Simulation summary

At the HISS level, a C dangling bond (backed by three Si, a C adatom over a second-layer C) with added H near the interface of SiO2 on the polar faces of 4H-SiC (model 2) (0.4 Å into the amorphous SiO2 from interface 1, the Si face, (0001), of 4H-SiC against SiO2) (remark: one site in one model; a metastable level in HSE06; a lower structure may be missing; the defect moves or rebonds away from this site; the same calculation in HSE06 missed its lab check) shows a (+2/+1) charge transition level above the VBM of 4H-SiC of 1.80 eV and a (+1/0) charge transition level above the VBM of 4H-SiC of 0.34 eV.